{"compound": "Pd6AuH3", "space_group": "P1", "method": "r²SCAN", "minimum Pd–H interatomic distance [Å]": 1.75, "minimum Pd–Au interatomic distance [Å]": 2.81}
{"compound": "PdNbZr", "space_group": "P4/nmm", "method": "r²SCAN", "minimum Zr–Pd interatomic distance [Å]": 2.77, "nearest-neighbour Nb–Nb distance [Å]": 2.78}
{"compound": "Sc5Zn2Sn", "space_group": "I4/mcm", "method": "r²SCAN", "minimum Sc–Zn interatomic distance [Å]": 2.81, "minimum Sc–Sn interatomic distance [Å]": 3.02}
{"compound": "PuBiSr2O6", "space_group": "C2/m", "method": "r2SCAN+U", "minimum Pu–O interatomic distance [Å]": 2.14, "minimum Bi–O interatomic distance [Å]": 2.32, "minimum Sr–O interatomic distance [Å]": 2.49}
{"compound": "Sr2EuAs2O8", "space_group": "R-3m", "method": "r²SCAN", "minimum As–O interatomic distance [Å]": 1.68, "minimum Sr–O interatomic distance [Å]": 2.39, "minimum Eu–O interatomic distance [Å]": 2.60}
{"compound": "AmPaBa2O6", "space_group": "R-3m", "method": "r²SCAN", "minimum Pa–O interatomic distance [Å]": 2.17, "minimum Am–O interatomic distance [Å]": 2.30, "minimum Ba–O interatomic distance [Å]": 2.94}
{"compound": "AcNiSb", "space_group": "P63/mmc", "method": "r2SCAN+rVV10", "minimum Ni–Sb interatomic distance [Å]": 2.57, "minimum Ac–Ni interatomic distance [Å]": 3.40}
{"compound": "NpEr2Cs3S6", "space_group": "C2/m", "method": "r2SCAN+rVV10", "minimum Er–S interatomic distance [Å]": 2.74, "minimum Np–S interatomic distance [Å]": 2.82, "minimum Cs–S interatomic distance [Å]": 3.42}
{"compound": "La2AgIn2", "space_group": "C2/m", "method": "r²SCAN", "minimum Ag–In interatomic distance [Å]": 2.81, "minimum La–In interatomic distance [Å]": 3.33, "minimum La–Ag interatomic distance [Å]": 3.34}
{"compound": "Bi3Ba4TlO12", "space_group": "C2/m", "method": "r²SCAN", "minimum Bi–O interatomic distance [Å]": 2.12, "minimum Tl–O interatomic distance [Å]": 2.25, "minimum Ba–O interatomic distance [Å]": 2.68}
{"compound": "Ca5GeBr12", "space_group": "C2/m", "method": "r2SCAN+rVV10", "minimum Ge–Br interatomic distance [Å]": 2.83, "minimum Ca–Br interatomic distance [Å]": 2.88}
{"compound": "CoAg2Rb3F9", "space_group": "C2/m", "method": "r2SCAN+U", "minimum Co–F interatomic distance [Å]": 1.92, "minimum Ag–F interatomic distance [Å]": 2.19, "minimum Rb–F interatomic distance [Å]": 2.95}